Computed values

- SnSeTe, substitutional iron on the tin site in a sheet, substituted fraction x = 1/8: rev-vdW-DF2 work function 5.27 eV
- ZnSc6Te2(10-10) surface in P-62m, film 6.7 angstroms in thickness: LDA work function 3.41 eV
- Sc2ZrO in P63/mmc, (10-10) surface, 5.4 Å film: PBEsol work function 3.21 eV
- CuPtLa3(010) surface in C2/m, film 4.0 angstroms in thickness: PBEsol work function 2.67 eV
- AlFeMnTi(110) surface in F-43m, film 8.2 angstroms in thickness: GAM (remark: doubtful) work function 4.37 eV
- SnIrLu(10-10) surface in P-62m, film 6.4 angstroms in thickness: HSE06 work function 3.69 eV
- In2PtCa8(001) surface in C2/m, film 20.2 angstroms in thickness: r2SCAN work function 2.92 eV
- Mo5W4(110) surface in I4/mmm, film 20.0 angstroms in thickness: LDA work function 4.88 eV
- Zn3Au2Nb(101) surface in P4/mmm, film 5.5 angstroms in thickness: HSE06 work function 4.33 eV
- Rh5Si3(010) surface in Pbam, film 10.1 angstroms in thickness: r2SCAN work function 4.30 eV
- Mg2Rh in P-62m, (10-10) surface, 6.5 Å film: HSE06 work function 3.99 eV
- ScSbSe2Te, neutral Te-on-Sb antisite (site 3 of 3) in a sheet, 30-atom cell: r2SCAN (remark: doubtful) work function 4.39 eV
- Zn4Rh2Mg3(100) surface in C2/m, film 4.2 angstroms in thickness: HSE12s work function 3.95 eV
- Al5PdCo4(101) surface in P4/mmm, film 8.3 angstroms in thickness: PBEsol (remark: doubtful: the differences between the cells may be largely numerical noise or rounding) work function 4.16 eV
- Nb2PtS6 in C2/m, atomically thin sheet, 1 layer thick: rev-vdW-DF2 (remark: doubtful) work function 5.74 eV
- Ti3ZnAl in Cmcm, (110) surface, 7.6 Å film: PBEsol work function 3.71 eV
- InAuSc(11-20) surface in P-6m2, film 9.3 angstroms in thickness: LDA work function 4.32 eV
- Ta2TiGe6, (001) slab, ~14 Å thick ({0001} of the parent hexagonal lattice), outermost Ta replaced by Zr: PBEsol work function 3.62 eV
- Sn3S4Se2, neutral Se vacancy in a sheet, 36-atom cell: LDA (remark: doubtful) work function 5.11 eV
- PdIrSi2(010) surface in Pmc2_1, film 12.1 angstroms in thickness: MVS (remark: doubtful) work function 4.31 eV
- Pt5RhTa6(001) surface in Immm, film 17.8 angstroms in thickness: r²SCAN+SOC work function 4.52 eV
- MgCu5, (110) film, about 10 Å thick ({311} on the underlying cubic axes), with Au for the outermost Cu: PBEsol work function 4.89 eV
- germanium telluride (GeTe), substitutional arsenic on the tellurium site (2-fold site) in a sheet, substituted fraction x = 1/16: r2SCAN work function 4.68 eV
- Ru2Cr(10-10) surface in P6_3/mmc, film 14.2 angstroms in thickness: MVS (remark: doubtful) work function 4.13 eV